First-principles data

Hg5S2Te3 in F222, I substituting for Te (site 1 of 2), 1 in 9 | DFT-LDA | calculated highest occupied to lowest unoccupied eigenvalue gap 0.000 eV
YSc8(1 1 0) surface in I4/mmm, d_slab = 20.7 Å | GGA-PBEsol | N(E) within ~0.2 eV of E_F 2.113 states/eV per atom
HgZn4S3Se2 in Imm2, (010) surface, 7.9 Å film | HISS+SOC | calculated min. direct gap 2.876 eV
Sr2Cu3O5(1 0 0) surface in Cmmm, d_slab = 5.8 Å | r2SCAN+D3(BJ) | N(E) within ~0.2 eV of E_F 0.280 states/eV per atom